Simulation summary

When ScNaF4 (scandium sodium fluoride) (space group R-3m) (uniaxial strain ε = +1.6% along [0001]) is calculated with PET-MAD-S 1.6 (machine-learned potential), the strain energy per atom is 0.747 meV per atom and the uniaxial stress (tension positive) is 1.225 GPa.
We ran DFT (PBE) on Hg8S3Se3Te2 (space group P3m1) and found that its V/N is 30.8 Å^3/atom.
When Fe2CoNi (space group P4/mmm) is calculated with PET-OMat-S (machine-learned potential), the lowest zone-centre optic mode frequency (negative when imaginary) is 181.4 cm-1.
We ran TASK on NaMnAs (sodium manganese arsenide) (space group P4/nmm) (ε_biax = -2.4% in the (110) plane) and found that its total magnetic moment per atom is 0.00 μB per atom.
We ran MACE-MPA-0 (machine-learned potential) on La3RuAl2O9 (lanthanum ruthenium aluminum oxide) (space group Cmmm) and found that its V/N is 11.6 Å^3/atom.
We ran HSE06 hybrid DFT on ScAlN2 (space group C2/m) (-2% uniaxial strain along [001]) and found that its computed smallest valence-to-conduction band gap at the same k-point is 2.787 eV.
When CdGe2CuO4 (space group P4mm) (at 1 GPa) is calculated with rev-vdW-DF2, the computed band gap is 0.00 eV.
When a sheet of Hf2TiS6 is calculated with HSE06 hybrid DFT, the computed smallest valence-to-conduction band gap at the same k-point is 1.428 eV.
When SnSi3O8 (space group P3) is calculated with rigid-ion Morse (force field), the V/N is 18.5 Å^3/atom.
We ran DFT (PBEsol) on the Ag-Sn compound Ag3Sn (space group Pm-3m) and found that its formation energy is -0.03 eV atom⁻¹. In experiments on Ag3Sn (Pmmn), the formation enthalpy is -16.8 kJ/mol (298 K).
When the Au-Cd-Pb compound Au3CdPb (space group P3m1) (uniaxial strain ε = -1% along [11-20]) is calculated with DFT (PBEsol), the average transverse strain is 0.491 %.
We ran DFT (PBE) on ordered Sn0.5Si0.5O2 (space group C2) and found that its mh* (harmonic average over directions) is 2.023 mₑ.
We ran MACE-MPA-0 (machine-learned potential) on the Ag-Ni-Sn compound Ag2NiSn (space group Pm) and found that its lowest zone-centre optic mode frequency (negative when imaginary) is 41.21 cm-1.
We ran GW (G0W0 from PBE) on wurtzite AlSb (space group P63mc) (-2.25% uniaxial strain along [0001]) and found that its computed band gap is 1.32 eV. When unstrained AlSb (sphalerite, F-43m) is measured, the band gap is 1.6 eV (298 K).
We ran DFT (PBE) on Mg2CdZn3O6 (space group Cm) (-0.5% biaxial strain in the (001) plane) and found that its computed band gap is 0.95 eV.
When B2 AuZn is calculated with DFT (PBEsol) (remark: doubtful), the ΔE relative to P63/mmc is -100.6 meV per atom.